Simulation summary

At the r²SCAN level, W8Co (I4/mmm) (remark: doubtful: two programs disagree under PBEsol) shows a density of states within about 0.2 eV of the Fermi level of 0.623 states/eV per atom and a largest spin moment on one atom of 1.908 μB.